{"formula": "bare Ru(0001)", "case": "reaction [C8H17S]* + Hf(NMe2)4 → NMe2* + [C8H17S]Hf(NMe2)3 (Hf(NMe2)4 = tetrakis(dimethylamido)hafnium) at a full inhibitor layer of 1-octanethiol (bound by OctSH → C8H17S* + ½ H2; 5.7 per nm²), 1.57 nm² cell, gas at 10 Pa", "xc": "transition-state theory on r2SCAN+rVV10", "remark": "not checked against measurements; an inhibitor lifts off the surface, over an unknown barrier; from a constrained structure, not a true saddle; with estimated vibrations", "log10 of the forward prefactor in s⁻¹ at 250 °C, with the adsorbed state as the initial state": 8.6, "lg(k/s⁻¹) for the reaction starting from the adsorbed state, 250 °C": -67.8}
{"formula": "clean Cu(111) surface", "case": "reaction [C5HF6O2]* + Ru(tmm)(CO)3 → [C5HF6O2]Ru(tmm)(CO)2* + CO (Ru(tmm)(CO)3 = tricarbonyl(trimethylenemethane)ruthenium) at a full inhibitor layer of hexafluoroacetylacetone (enol) (bound by Hhfac → C5HO2F6* + ½ H2; 2.7 per nm²), 1.48 nm² supercell, gas pressure 10 Pa", "xc": "transition-state theory on r2SCAN+rVV10", "remark": "not checked against measurements; an unconfirmed saddle; with estimated vibrations", "log10 of the forward prefactor in s⁻¹ at 250 °C, with the adsorbed state as the initial state": 12.6, "lg(k/s⁻¹) for the reaction starting from the adsorbed state, 250 °C": -10.7, "log10 of the reaction probability per surface collision at 250 °C": -24.9}